Relaxed structures from a DFT study of the reaction O-H* + InEt2(hmds) → O-InEt2* + SiMe3(NHSiMe3) (first ligand exchange; hmds = bis(trimethylsilyl)amido) on hydroxylated bixbyite In2O3(111), with 3.4 bridging OH per nm²

They can include metastable forms and reference structures, such as a clean host or a free molecule. Learned potentials proposed many of the starting structures, and made any amorphous part.

A slab (C4H21In49O78), relaxed in r2SCAN+rVV10 with the first 49 atoms held:
152
Lattice="14.3236 0 0 -7.1618 12.4046 0 0 0 27.5" pbc="T T F"
H 4.276 0.312 6.001
H 11.913 3.546 6
H 5.291 8.563 6
H 0.086 6.326 6.257
H -1.729 9.163 6.256
H 1.632 9.319 6.257
O 4.125 0.157 6.938
O 12.12 3.493 6.937
O 5.232 8.755 6.94
O -0.043 6.332 7.211
O 1.694 9.202 7.21
O -1.659 9.272 7.21
O 3.449 5.996 7.621
O -3.697 6.417 7.621
O 0.241 12.394 7.621
O 8.838 3.029 7.812
O 5.363 3.233 7.812
O 7.277 6.14 7.812
O 10.528 0.131 7.859
O 2.008 3.218 7.858
O 8.942 9.053 7.859
In -1.904 5.331 8.169
In 3.492 8.091 8.17
In -1.595 11.385 8.169
In 3.666 1.933 8.328
In 7.031 1.986 8.265
In 10.812 2.209 8.328
In 9.084 5.096 8.264
In 5.364 5.319 8.264
In 7 8.26 8.328
In -0.003 8.269 8.389
In 1.7 5.216 8.525
In -3.497 8.32 8.525
In 1.79 11.269 8.525
In 0.347 2.245 8.673
In -5.394 10.978 8.673
In 5.04 11.583 8.672
O 1.87 0.644 8.817
O 12.826 1.298 8.816
O 6.782 10.46 8.818
O -0.257 4.351 9.133
O 3.517 10.007 9.134
O -3.268 10.448 9.133
O 5.279 0.783 9.196
O 11.002 4.181 9.196
O 5.197 7.437 9.195
O -1.653 7.294 9.305
O 1.667 7.327 9.305
O -0.021 10.185 9.306
O 7.324 2.227 10.339
O 5.449 4.94 10.328
O 8.723 5.187 10.339
O 10.543 1.833 10.548
O 3.472 2.35 10.526
O 7.452 8.205 10.522
O 1.941 4.889 10.685
O -3.901 8.276 10.693
O 1.956 11.652 10.706
O 0.299 2.03 10.839
O -5.55 11.139 10.834
O 5.263 11.647 10.843
In 2.046 0.869 11.175
In 5.387 1.308 11.188
In 12.549 1.352 11.152
In 10.497 4.034 11.209
In 5.566 7.08 11.213
In 6.895 10.18 11.17
In 0.001 4.148 11.305
In -3.578 10.335 11.312
In 3.579 10.331 11.315
In 7.158 4.118 11.366
In 0.267 10.481 11.438
In 8.77 1.183 11.531
In 3.812 4.229 11.462
In 1.78 6.931 11.453
In 8.904 6.977 11.462
In -2.061 7.389 11.459
O -0.292 6.261 11.771
O 1.861 9.033 11.775
O -1.591 9.538 11.786
O -1.927 3.4 11.926
O 5.197 9.047 11.963
O -3.269 12.391 11.954
O 6.853 0.052 12.086
O 10.838 5.917 12.131
O 3.758 6.432 12.124
O 5.596 3.039 12.387
O 8.885 3.261 12.392
O 6.995 6.016 12.373
O 1.618 0.966 13.314
O 12.676 0.973 13.273
O 7.256 10.461 13.272
O 0.273 3.968 13.472
O 3.312 4.084 13.462
O 9.029 7.465 13.464
O -3.873 10.181 13.473
O 3.556 10.673 13.464
O 9.061 0.745 13.636
O 1.486 7.001 13.802
O -1.862 7.622 13.794
In 2.104 9.1 13.944
O 0.365 10.263 13.9
In -0.341 6.041 13.955
In -1.782 9.679 13.965
In -1.674 3.075 14.091
In 5.38 9.48 14.148
In -3.74 12.337 14.112
In 7.129 0.075 14.206
In 7.139 12.365 14.245
In 3.493 6.075 14.326
In 10.652 6.336 14.33
In 10.962 0.178 14.423
In 7.274 6.29 14.447
In 8.755 9.285 14.449
In 1.872 2.934 14.464
In 8.948 2.951 14.475
In 5.187 3.193 14.454
O -1.996 5.069 14.779
O 3.789 8.16 14.754
O -1.853 11.614 14.784
O 7.008 2.13 14.899
O 8.942 5.04 14.891
O 5.454 5.25 14.894
O 3.654 1.841 15.031
O 10.893 2.303 14.968
O 6.92 8.292 15.03
O 5.548 11.385 15.315
O 0.014 1.971 15.378
O -5.452 11.391 15.402
O 2.168 4.8 15.684
O -4.091 8.124 15.687
H -0.122 1.962 16.333
O 2.976 11.987 16.35
H -5.386 11.494 16.358
H 2.304 4.792 16.635
H -4.212 7.99 16.631
H 9.777 0.366 16.78
H 4.104 8.744 17.076
In 4.827 11.318 17.35
H 12.481 1.557 17.498
H 6.565 8.516 17.464
H 0.523 0.491 17.67
C 4.572 9.248 17.926
C 12.74 0.77 18.217
C 5.877 8.55 18.312
C -0.089 0.758 18.54
H 5.697 7.513 18.616
H 3.856 9.235 18.752
H 0.274 1.728 18.897
H 12.167 0.993 19.121
H 6.381 9.047 19.146
H 0.148 0.026 19.316

A slab (C4H21In49O78), relaxed in r2SCAN+rVV10 with the first 49 atoms held:
152
Lattice="14.3236 0 0 -7.1618 12.4046 0 0 0 27.5" pbc="T T F"
H 4.276 0.312 6.001
H 11.913 3.546 6
H 5.291 8.563 6
H 0.086 6.326 6.257
H -1.729 9.163 6.256
H 1.632 9.319 6.257
O 4.125 0.157 6.938
O 12.12 3.493 6.937
O 5.232 8.755 6.94
O -0.043 6.332 7.211
O 1.694 9.202 7.21
O -1.659 9.272 7.21
O 3.449 5.996 7.621
O -3.697 6.417 7.621
O 0.241 12.394 7.621
O 8.838 3.029 7.812
O 5.363 3.233 7.812
O 7.277 6.14 7.812
O 10.528 0.131 7.859
O 2.008 3.218 7.858
O 8.942 9.053 7.859
In -1.904 5.331 8.169
In 3.492 8.091 8.17
In -1.595 11.385 8.169
In 3.666 1.933 8.328
In 7.031 1.986 8.265
In 10.812 2.209 8.328
In 9.084 5.096 8.264
In 5.364 5.319 8.264
In 7 8.26 8.328
In -0.003 8.269 8.389
In 1.7 5.216 8.525
In -3.497 8.32 8.525
In 1.79 11.269 8.525
In 0.347 2.245 8.673
In -5.394 10.978 8.673
In 5.04 11.583 8.672
O 1.87 0.644 8.817
O 12.826 1.298 8.816
O 6.782 10.46 8.818
O -0.257 4.351 9.133
O 3.517 10.007 9.134
O -3.268 10.448 9.133
O 5.279 0.783 9.196
O 11.002 4.181 9.196
O 5.197 7.437 9.195
O -1.653 7.294 9.305
O 1.667 7.327 9.305
O -0.021 10.185 9.306
O 7.324 2.228 10.339
O 5.448 4.941 10.329
O 8.722 5.188 10.338
O 10.542 1.833 10.547
O 3.472 2.35 10.526
O 7.451 8.205 10.522
O 1.941 4.889 10.685
O -3.901 8.276 10.693
O 1.956 11.652 10.706
O 0.299 2.03 10.839
O -5.55 11.139 10.834
O 5.263 11.647 10.844
In 12.548 1.352 11.15
In 2.047 0.869 11.174
In 5.387 1.309 11.188
In 10.497 4.035 11.209
In 5.565 7.08 11.214
In 6.895 10.18 11.171
In 0.002 4.148 11.305
In -3.579 10.335 11.313
In 3.579 10.33 11.315
In 7.158 4.119 11.366
In 0.267 10.481 11.438
In 8.77 1.183 11.53
In 3.812 4.229 11.464
In 1.781 6.931 11.453
In 8.904 6.978 11.463
In -2.061 7.389 11.459
O -0.291 6.261 11.771
O 1.861 9.032 11.776
O -1.591 9.538 11.786
O -1.927 3.401 11.924
O 5.198 9.047 11.965
O -3.268 12.391 11.954
O 6.852 0.052 12.086
O 10.838 5.918 12.132
O 3.758 6.433 12.126
O 5.596 3.039 12.388
O 8.885 3.262 12.392
O 6.994 6.017 12.373
O 1.619 0.968 13.312
O 12.676 0.974 13.27
O 7.257 10.46 13.272
O 0.273 3.967 13.473
O 3.311 4.085 13.464
O 9.028 7.466 13.464
O -3.874 10.182 13.473
O 3.554 10.672 13.463
O 9.06 0.746 13.634
O 1.487 7.001 13.804
O -1.861 7.622 13.793
In 2.104 9.1 13.946
O 0.365 10.263 13.901
In -0.34 6.041 13.956
In -1.783 9.679 13.966
In -1.674 3.075 14.088
In -3.74 12.338 14.111
In 7.129 0.074 14.205
In 5.38 9.479 14.151
In 7.139 12.366 14.241
In 3.493 6.076 14.329
In 10.652 6.336 14.329
In 10.961 0.178 14.417
In 7.274 6.292 14.448
In 1.872 2.933 14.467
In 8.948 2.952 14.474
In 5.187 3.193 14.455
In 8.755 9.286 14.45
O -1.995 5.069 14.779
O 3.789 8.161 14.761
O -1.853 11.614 14.784
O 7.009 2.13 14.899
O 8.942 5.041 14.891
O 5.454 5.25 14.894
O 3.655 1.84 15.032
O 10.893 2.305 14.966
O 6.921 8.293 15.035
O 5.547 11.386 15.308
O 0.02 1.962 15.381
O -5.454 11.396 15.401
O 2.165 4.796 15.684
O -4.086 8.126 15.684
H -0.151 1.952 16.331
O 2.978 12 16.348
H -5.393 11.51 16.356
H 2.289 4.786 16.637
H -4.205 7.993 16.628
H 9.769 0.38 16.765
H 4.05 8.834 17.107
In 4.848 11.373 17.349
H 12.397 1.61 17.359
H 6.51 8.525 17.484
C 4.543 9.32 17.954
H -0.494 0.865 18.099
C 12.733 0.883 18.108
C 5.822 8.573 18.331
H 5.606 7.54 18.621
H 3.831 9.335 18.784
H 6.34 9.042 19.171
H 11.129 1.297 19.525
C 12.221 1.275 19.494
H 12.565 2.27 19.793
H 12.549 0.571 20.261

A slab (C4H21In49O78), relaxed in r2SCAN+rVV10 with the first 49 atoms held:
152
Lattice="14.3236 0 0 -7.1618 12.4046 0 0 0 27.5" pbc="T T F"
H 4.276 0.312 6.001
H 11.913 3.546 6
H 5.291 8.563 6
H 0.086 6.326 6.257
H -1.729 9.163 6.256
H 1.632 9.319 6.257
O 4.125 0.157 6.938
O 12.12 3.493 6.937
O 5.232 8.755 6.94
O -0.043 6.332 7.211
O 1.694 9.202 7.21
O -1.659 9.272 7.21
O 3.449 5.996 7.622
O -3.696 6.416 7.621
O 0.241 12.394 7.621
O 8.838 3.029 7.812
O 5.363 3.233 7.812
O 7.277 6.14 7.812
O 10.528 0.13 7.859
O 2.008 3.218 7.858
O 8.942 9.052 7.859
In -1.904 5.331 8.169
In 3.492 8.091 8.17
In -1.595 11.385 8.169
In 3.666 1.933 8.328
In 7.031 1.986 8.265
In 10.812 2.209 8.328
In 9.084 5.096 8.264
In 5.364 5.319 8.264
In 7 8.26 8.328
In -0.003 8.269 8.389
In 1.7 5.216 8.525
In -3.497 8.32 8.525
In 1.79 11.269 8.525
In 0.347 2.245 8.673
In -5.394 10.978 8.673
In 5.04 11.583 8.672
O 1.87 0.644 8.817
O 12.826 1.298 8.816
O 6.782 10.46 8.818
O -0.257 4.351 9.133
O 3.517 10.007 9.134
O -3.268 10.448 9.133
O 5.279 0.783 9.196
O 11.002 4.181 9.196
O 5.198 7.437 9.195
O -1.653 7.294 9.305
O 1.667 7.327 9.305
O -0.021 10.185 9.306
O 7.325 2.225 10.339
O 5.451 4.939 10.326
O 8.723 5.188 10.338
O 10.543 1.833 10.549
O 3.472 2.348 10.525
O 7.452 8.206 10.521
O 1.94 4.887 10.682
O -3.901 8.276 10.694
O 1.955 11.652 10.706
O 0.299 2.03 10.839
O -5.55 11.139 10.834
O 5.262 11.648 10.844
In 2.046 0.869 11.176
In 5.389 1.306 11.188
In 12.55 1.352 11.151
In 10.497 4.034 11.209
In 5.566 7.081 11.213
In 6.895 10.181 11.169
In 0.003 4.149 11.303
In -3.579 10.335 11.314
In 3.577 10.333 11.319
In 7.158 4.118 11.365
In 1.781 6.93 11.45
In 0.267 10.481 11.438
In 8.771 1.182 11.533
In 3.813 4.228 11.458
In 8.904 6.978 11.464
In -2.061 7.39 11.46
O -0.291 6.261 11.769
O 1.859 9.032 11.776
O -1.59 9.54 11.789
O -1.925 3.402 11.921
O 5.197 9.051 11.959
O -3.268 12.392 11.955
O 6.854 0.051 12.091
O 10.838 5.917 12.132
O 3.758 6.425 12.114
O 5.596 3.039 12.384
O 8.883 3.262 12.389
O 6.994 6.019 12.373
O 1.616 0.966 13.315
O 12.681 0.974 13.274
O 7.259 10.458 13.271
O 0.275 3.968 13.471
O 3.311 4.079 13.458
O 9.028 7.468 13.465
O -3.874 10.182 13.476
O 3.547 10.675 13.475
O 9.065 0.744 13.639
O 1.488 6.995 13.801
O -1.862 7.623 13.79
In 2.106 9.088 13.946
O 0.37 10.26 13.913
In -0.34 6.044 13.955
In -1.78 9.68 13.969
In -1.669 3.083 14.083
In 5.387 9.476 14.143
In -3.74 12.336 14.112
In 7.133 0.073 14.212
In 7.139 12.36 14.25
In 3.497 6.067 14.318
In 10.653 6.337 14.33
In 10.97 0.186 14.419
In 7.272 6.295 14.45
In 1.873 2.932 14.465
In 8.942 2.957 14.471
In 5.187 3.19 14.451
In 8.756 9.285 14.457
O 3.809 8.143 14.712
O -1.992 5.074 14.782
O -1.852 11.616 14.784
O 7.007 2.131 14.894
O 10.893 2.328 14.946
O 8.941 5.045 14.892
O 5.456 5.245 14.893
O 3.654 1.84 15.032
O 6.923 8.294 15.049
O 5.545 11.371 15.311
O 0.014 1.966 15.383
O -5.454 11.395 15.405
O 2.17 4.796 15.683
O -4.082 8.127 15.686
H -0.143 1.975 16.335
H -5.398 11.509 16.36
O 3.072 12.222 16.43
H 2.318 4.779 16.633
H -4.201 7.992 16.63
H 2.235 9.648 16.631
H 10.063 0.697 16.784
H 4.591 8.616 17.021
H 12.077 2.101 17.173
In 4.835 11.282 17.351
H 2.232 8.154 17.576
C 2.576 9.194 17.568
C 4.093 9.282 17.727
H -0.257 0.532 17.836
C 12.364 1.853 18.201
C 13.08 0.505 18.315
H 2.047 9.728 18.361
H -1.353 2.681 18.584
H 4.394 8.975 18.731
H 11.438 1.854 18.782
H 13.268 0.257 19.362

A slab (C4H21In49O78), relaxed in r2SCAN+rVV10 with the first 49 atoms held:
152
Lattice="14.3236 0 0 -7.1618 12.4046 0 0 0 27.5" pbc="T T F"
H 4.276 0.312 6.001
H 11.913 3.546 6
H 5.291 8.563 6
H 0.086 6.326 6.257
H -1.729 9.163 6.256
H 1.632 9.319 6.257
O 4.125 0.157 6.938
O 12.12 3.493 6.937
O 5.232 8.755 6.94
O -0.043 6.332 7.211
O 1.694 9.202 7.21
O -1.659 9.272 7.21
O 3.449 5.996 7.621
O -3.697 6.417 7.621
O 0.241 12.394 7.621
O 8.838 3.029 7.812
O 5.363 3.233 7.812
O 7.277 6.14 7.812
O 10.528 0.131 7.859
O 2.008 3.218 7.858
O 8.942 9.053 7.859
In -1.904 5.331 8.169
In 3.492 8.091 8.17
In -1.595 11.385 8.169
In 3.666 1.933 8.328
In 7.031 1.986 8.265
In 10.812 2.209 8.328
In 9.084 5.096 8.264
In 5.364 5.319 8.264
In 7 8.26 8.328
In -0.003 8.269 8.389
In 1.7 5.216 8.525
In -3.497 8.32 8.525
In 1.79 11.269 8.525
In 0.347 2.245 8.673
In -5.394 10.978 8.673
In 5.04 11.583 8.672
O 1.87 0.644 8.817
O 12.826 1.298 8.816
O 6.782 10.46 8.818
O -0.257 4.351 9.133
O 3.517 10.007 9.134
O -3.268 10.448 9.133
O 5.279 0.783 9.196
O 11.002 4.181 9.196
O 5.197 7.437 9.195
O -1.653 7.294 9.305
O 1.667 7.327 9.305
O -0.021 10.185 9.306
O 7.324 2.23 10.338
O 5.448 4.941 10.329
O 8.722 5.197 10.337
O 10.547 1.841 10.535
O 3.473 2.342 10.532
O 7.446 8.21 10.524
O 1.94 4.88 10.684
O -3.903 8.282 10.694
O 1.956 11.647 10.697
O 0.3 2.033 10.84
O -5.55 11.141 10.836
O 5.26 11.648 10.847
In 12.547 1.358 11.147
In 2.041 0.867 11.191
In 5.39 1.3 11.192
In 10.501 4.047 11.206
In 5.56 7.093 11.22
In 6.891 10.182 11.184
In -0.002 4.145 11.308
In -3.582 10.338 11.318
In 3.577 10.326 11.316
In 7.159 4.124 11.364
In 1.778 6.916 11.444
In 0.269 10.483 11.433
In 8.78 1.187 11.508
In 3.815 4.222 11.46
In 8.9 6.985 11.463
In -2.061 7.394 11.457
O -0.294 6.26 11.772
O 1.846 9.014 11.755
O -1.59 9.538 11.786
O -1.931 3.415 11.928
O 5.194 9.054 11.985
O -3.27 12.391 11.969
O 6.859 0.048 12.092
O 10.839 5.929 12.133
O 3.755 6.426 12.124
O 5.607 3.032 12.389
O 8.891 3.281 12.384
O 6.988 6.02 12.375
O 1.607 0.958 13.336
O 12.672 1.01 13.255
O 7.277 10.451 13.276
O 0.271 3.966 13.482
O 3.318 4.069 13.461
O 9.026 7.468 13.465
O -3.86 10.18 13.489
O 3.492 10.649 13.46
O 9.109 0.765 13.577
O 1.488 6.97 13.814
O -1.857 7.626 13.809
In 2.107 9.053 13.911
O 0.377 10.254 13.906
In -0.355 6.032 13.95
In -1.77 9.691 13.961
In -1.687 3.059 14.099
In -3.734 12.331 14.129
In 7.193 0.067 14.208
In 5.377 9.514 14.202
In 3.509 6.057 14.323
In 10.648 6.341 14.328
In 7.1 12.351 14.266
In 10.985 0.137 14.43
In 7.272 6.296 14.447
In 1.872 2.923 14.461
In 8.968 2.946 14.456
In 5.203 3.173 14.451
In 8.752 9.286 14.457
O -2.01 5.056 14.78
O 3.806 8.138 14.759
O -1.82 11.625 14.797
O 7.036 2.118 14.912
O 8.945 5.037 14.892
O 5.464 5.227 14.905
O 3.661 1.837 15.048
O 10.888 2.264 15.039
O 6.924 8.289 15.053
O 5.465 11.426 15.261
O 0.007 1.974 15.399
O -5.452 11.388 15.411
O 2.187 4.782 15.715
O -4.093 8.111 15.708
H 0.909 9.416 16.234
O 2.373 12.294 16.219
H -0.148 1.974 16.349
H -5.417 11.483 16.368
H 9.649 0.813 16.49
H 2.606 8.945 16.513
H 2.472 4.681 16.628
H -4.307 7.92 16.625
C 1.653 9.176 17.007
H 1.106 7.1 17.24
C 1.195 7.999 17.859
In 1.972 11.099 17.894
H 8.093 1.657 18.175
H 0.223 8.178 18.323
H 1.907 7.773 18.653
H 6.992 0.769 19.213
C 7.992 1.205 19.165
C 9.084 0.173 19.458
H 10.073 0.638 19.465
H 8.024 2.021 19.892
H 1.776 12.101 20.427
